First-principles data

(110) MgHN surface (Ama2), t_film = 8.8 Å / GGA-PBEsol / calculated band gap 2.05 eV
(110) RhCo surface (P4mm), t_film = 3.7 Å / HSE / calculated band gap 0.00 eV
CdTe (Pbca), (001) surface, 8.0 Å film / HSE / calculated band gap 2.41 eV; vs measured: bulk CdTe (zinc blende, F-43m): band gap 1.5 eV
(100) TiTa surface (P4/nmm), t_film = 4.9 Å / r²SCAN / calculated band gap 0.00 eV
(001) Ti8ZnSb2 surface (C2/m), t_film = 6.4 Å / r²SCAN / calculated band gap 0.00 eV
(010) CrMoAs2 surface (Pmc21), t_film = 6.2 Å / r²SCAN+rVV10 / calculated band gap 0.00 eV
(11-20) BaInTeO6 surface (P312), t_film = 10.9 Å / MS0 / calculated band gap 0.00 eV
(100) In2AlAs2Sb surface (I-4m2), t_film = 10.8 Å / HSE / calculated band gap 1.05 eV
(001) ZrRh8Sb2 surface (Immm), t_film = 6.1 Å / HSEsol / calculated band gap 0.00 eV
SrCuSb (P63/mmc) / HSEsol / calculated band gap 0.41 eV
TiMo4 (R-3m), (10-11) surface, 11.0 Å film / HSE / calculated band gap 0.00 eV
Sr4Sb2N (I4/mmm) / SCAN+rVV10 / calculated band gap 0.00 eV